Q: What does RPBE//rev-vdW-DF2 give for the elementary step ScHBr2* → ScBr2* + H* at the Al/Sc-terminated (111) surface of Al3Sc?
A: The Ea from the adsorbed reactant is 0.14 eV.

Task: estimate the r2SCAN+rVV10//rev-vdW-DF2 result for the reaction Ru(hfac)2(CO)* → Ru(hfac)(CO)* + hfac* on Ru(0001) (hfac: hexafluoroacetylacetonate) (remark: the same calculation in rev-vdW-DF2 missed its lab check; the saddle has no imaginary mode on a rigid slab).
Answer: Ea from the adsorbed reactant 1.12 eV

Q: What does optB88-vdW//rev-vdW-DF2 give for the reaction CH2NH2* → CHNH2* + H* on Al-terminated Al3Ti(110) (remark: the same calculation in rev-vdW-DF2 missed its lab check)?
A: The Ea from the adsorbed reactant is 1.06 eV.

Task: estimate the optB88-vdW//rev-vdW-DF2 result for the reaction HCOOH* → HCOO* + H* on Ir(111) precovered with 11.6 F per nm² (1.03 nm² cell) (remark: the same calculation in rev-vdW-DF2 missed its lab check on clean surfaces' barriers; the barrier may be too high, as the path starts above the reactants' lowest state).
Answer: Ea from the adsorbed reactant 1.07 eV, reverse activation barrier from the separately adsorbed products 1.15 eV and ETS(covered) − ETS(clean), both relative to the gas phase -0.35 eV

Q: What does r2SCAN+rVV10//rev-vdW-DF2 give for the reaction Mo((CH3)3CN)Cl* → MoCl* + (CH3)3CN* on Mo(110) (remark: the same calculation in rev-vdW-DF2 missed its lab check; the saddle is mainly another motion than the bond's breaking)?
A: The Ea from the adsorbed reactant is 0.60 eV.

Task: estimate the r2SCAN+rVV10//rev-vdW-DF2 result for dissociation of adsorbed IrH(PF3) into adsorbed Ir(PF3) and an adsorbed H atom on Si-terminated IrSi(011) (axes b < a < c) (remark: the same calculation in rev-vdW-DF2 missed its lab check).
Answer: Ea from the adsorbed reactant 0.89 eV

Task: estimate the r2SCAN+rVV10//rev-vdW-DF2 result for the elementary step CCCC* → CCC* + C* on the Si termination of MnP-type RhSi(011) in the b < a < c cell setting (remark: the same calculation in rev-vdW-DF2 missed its lab check).
Answer: Ea from the adsorbed reactant 2.25 eV

Task: estimate the r2SCAN+rVV10//rev-vdW-DF2 result for the reaction Al(N(CH3)2)2(Cp)* → Al(N(CH3)2)(Cp)* + N(CH3)2* on Al/Ir-terminated IrAl(110) (remark: the same calculation in rev-vdW-DF2 missed its lab check).
Answer: Ea from the adsorbed reactant 1.17 eV and ETS − E(gas-phase reactant) -3.04 eV

Task: estimate the r2SCAN+rVV10//rev-vdW-DF2 result for the Ti(CH3)Cl2* → TiCl2* + CH3* reaction on aluminum-terminated γ-TiAl(110) (remark: the same calculation in rev-vdW-DF2 missed its lab check; the energy of spin polarization is rev-vdW-DF2's; the saddle has no imaginary mode on a rigid slab; the saddle is mainly another motion than the bond's breaking; the slab's lower magnetic state isn't used).
Answer: Ea from the adsorbed reactant 0.72 eV

Task: estimate the RPBE//rev-vdW-DF2 result for the reaction HCHO* → CH2* + O* on Rh(111).
Answer: Ea from the adsorbed reactant 1.13 eV and ETS − E(gas-phase reactant) 0.78 eV

Q: What does rev-vdW-DF2 give for the elementary step CH3CH2CH3* → CH3CHCH3* + H* at the N/Ti-terminated (100) surface of TiN (remark: this method missed its lab check)?
A: The Ea from the adsorbed reactant is 1.45 eV and the ETS − E(gas-phase reactant) is 1.10 eV.

Q: What does RPBE//rev-vdW-DF2 give for the reaction Mo(CH3NCH2)* → Mo* + CH3NCH2* on Mo/N-terminated β-Mo2N(001) (remark: the barrier may be too low, as DFT didn't follow the whole path)?
A: The Ea from the adsorbed reactant is 0.67 eV.

Task: estimate the r2SCAN+rVV10//rev-vdW-DF2 result for the reaction SiCl2OCH(CH3)2* → CH3CH(CH3)O* + SiCl2* on Si-terminated C49-TiSi2(021) (axes a < c < b) (remark: the same calculation in rev-vdW-DF2 missed its lab check).
Answer: Ea from the adsorbed reactant 0.69 eV

Task: estimate the RPBE//rev-vdW-DF2 result for the reaction Cu(iPr-amd)* → Cu* + iPr-amd* on Al-terminated θ-CuAl2(001) precovered with 3.8 CH3 per nm² (1.83 nm² cell, iPr-amd: N,N'-diisopropylacetamidinate) (remark: the surface itself rearranges; the layer rearranges into a lower form than its reference; the search may have missed a lower arrangement of the layer).
Answer: Ea from the adsorbed reactant 1.08 eV, ETS − E(gas-phase reactant) -1.38 eV and ETS(covered) − ETS(clean), both relative to the gas phase 0.72 eV

Task: estimate the r2SCAN+rVV10//rev-vdW-DF2 result for the formation of Al(N(CH3)2)Br* and N(CH3)2* from Al(N(CH3)2)2Br* on the Al3Ta(110) slab terminated by Al atoms (remark: the same calculation in rev-vdW-DF2 missed its lab check).
Answer: Ea from the adsorbed reactant 1.04 eV and ETS − E(gas-phase reactant) -2.31 eV

Task: estimate the r2SCAN+rVV10//rev-vdW-DF2 result for C2H5* dissociation to C2H4* + H* at the (111) surface of copper (remark: the same calculation in rev-vdW-DF2 missed its lab check).
Answer: Ea from the adsorbed reactant 0.69 eV

Q: What does rev-vdW-DF2 give for CH4_ads → CH3_ads + H_ads on silicon-terminated NiSi2(111) (remark: this method missed its lab check)?
A: The Ea from the adsorbed reactant is 1.62 eV and the ETS − E(gas-phase reactant) is 1.50 eV.

Q: What does r2SCAN+rVV10//rev-vdW-DF2 give for the reaction CH3C(CH2)NCCHN* → CH2C(CH2)NCCHN* + H* on Ni-terminated δ-Ni2Si(100) (axes b < a < c) (remark: the same calculation in rev-vdW-DF2 missed its lab check)?
A: The Ea from the adsorbed reactant is 0.69 eV.

Q: What does RPBE//rev-vdW-DF2 give for the reaction MoOI3* → MoI3* + O* on Si-terminated tetragonal MoSi2(112) (remark: the saddle has no imaginary mode on a rigid slab; further bonds break past the saddle)?
A: The Ea from the adsorbed reactant is 0.07 eV.

Q: What does optB88-vdW//rev-vdW-DF2 give for Al(C2H5)Cl2_ads → Al(C2H5)Cl_ads + Cl_ads on aluminum-terminated RuAl(100) (remark: the same calculation in rev-vdW-DF2 missed its lab check)?
A: The Ea from the adsorbed reactant is 0.48 eV and the ETS − E(gas-phase reactant) is -1.86 eV.

Q: What does rev-vdW-DF2 give for the fragmentation Ta(CH3)2(a) → Ta(CH3)(a) + CH3(a) on (10-11)-oriented ε-TaN with nitrogen termination (remark: this method missed its lab check)?
A: The Ea from the adsorbed reactant is 0.72 eV.

Task: estimate the optB88-vdW//rev-vdW-DF2 result for the elementary step Al(CH2CHCH2)I* → Al(CH2CHCH2)* + I* at the Al/Ni-terminated (110) surface of NiAl (remark: the same calculation in rev-vdW-DF2 missed its lab check; only an estimate, as no saddle converged).
Answer: Ea from the adsorbed reactant 0.12 eV

Q: What does rev-vdW-DF2 give for the elementary step CH3C(NH)NH2* → CH3C(N)NH2* + H* at the Al/Co-terminated (110) surface of CoAl (remark: this method missed its lab check)?
A: The Ea from the adsorbed reactant is 0.48 eV and the ETS − E(gas-phase reactant) is -1.31 eV.